{"compound": "ordered Si2.5Ge1.5C", "space_group": "R3m", "method": "GGA-PBEsol", "DOS within ~0.2 eV of E_F [states/eV per atom]": 0.152}
{"compound": "UReB3", "space_group": "P63/mmc", "system": "+2.4% uniaxial strain along [11-20]", "method": "rMS-RPBEl", "DOS within ~0.2 eV of E_F [states/eV per atom]": 0.725, "strain energy per atom [meV per atom]": 10.32, "σ (uniaxial, tension positive) [GPa]": 12.01}